Simulation summary

orthorhombic ordered YSe0.25S0.75 [Cmmm, orthorhombic] by r²SCAN -> near-Fermi-level density of states (DOS, window half-width ≈ 0.4 eV) 0.403 states/eV per atom
orthorhombic NbW3Mo(010) surface [Fmm2, orthorhombic], t_film = 6.7 Å by HSE -> near-Fermi-level density of states (DOS, window half-width ≈ 0.2 eV) 0.752 states/eV per atom
IrAsTe, (010)-oriented film, about 12 Å thick, with sulfur in place of the outermost tellurium by optB88-vdW -> E_vac − E_CBM 4.83 eV
BaSr2CaSb2O [I4mm], (100) surface, 12.3 Å film by DFT-LDA (remark: doubtful: it includes the strain energy of another functional's geometry) -> E_surf 0.87 J/m²
tetragonal Y5Bi4Te(110) surface [I4/m, tetragonal], t_film = 13.9 Å by DFT-LDA (remark: doubtful: it includes the strain energy of another functional's geometry) -> E_surf 0.99 J/m²
α-Co2Si by HSE -> near-Fermi-level density of states (DOS, window half-width ≈ 0.4 eV) 0.198 states/eV per atom, spin polarization ratio near the Fermi energy 0.76 %, largest atomic spin magnetic moment 1.829 Bohr magnetons
orthorhombic SrAuAg(110) surface [Pnma, orthorhombic], t_film = 4.0 Å by HISS -> work function 3.00 eV
orthorhombic ordered ZnS0.2Te0.8(100) surface [Imm2, orthorhombic], t_film = 4.2 Å by r²SCAN -> E_surf 0.26 J/m²